HISS run on monoclinic Ga2O3, V_O–S_O pair, 3-fold Ga-coordinated O site (mean distance 1.91 Å) and 4-fold Ga-coordinated O site (mean distance 2.01 Å), total magnetic moment 0 μB for q = +2 and 1 μB for q = +1, metastable configuration for q = +1 (remark: one charge is never the lowest (negative U); the host also self-traps holes; such values missed their lab check) finished: emission FWHM at 0 K for hole capture in charge state +1 = 0.57 eV
r²SCAN+rVV10 run on La-doped polar orthorhombic HfO2 (Pca2₁) with La on 12.5% of cation sites, compensating vacancies on 3.12% of O sites, and the dopants filling adjacent cation planes normal to b in turn, zero stress, Hf28La4O62 supercell, homogeneous switching with the polar and spacer layers exchanging roles (remark: not checked against measurements) finished: relative energy of the reversed state (initial state = 0, dopants not redistributed) = 31.5 meV per formula unit, switched charge density along c divided by two (Ps) = 40.5 μC cm⁻²
transition-state theory on PBEsol run on single S atom adsorbed on Ru(10-10) (remark: the same calculation in r2SCAN+rVV10 missed its lab check on barriers) finished: hopping rate per path in the easiest direction at 25 °C = 440 s⁻¹, hopping rate per path in the easiest direction at 100 °C = 45000 s⁻¹, hopping rate per path in the easiest direction at 250 °C = 8.9e+06 s⁻¹, hopping rate per path in the easiest direction at 400 °C = 1.7e+08 s⁻¹
RPBE//r²SCAN+rVV10 run on amorphous SiO2 with a surface OH concentration of 4.1 per nm², reaction O-H* + O-Cu(acac)* → (O)2Cu* + Hacac (later ligand exchange; following O-H* + Cu(acac)2 → O-Cu(acac)* + Hacac; the grafted Cu is bonded to one O and one OH of the surface), 1.45 nm² surface cell (remark: r2SCAN+rVV10 missed its lab check on barriers; may be largely strain; one patch of a glass that a learned potential made) finished: Ea = 0.84 eV, backward barrier from the adsorbed products = 0.05 eV, ΔE‡_overall, largest rise from any state to a subsequent one, desorption step included = 1.11 eV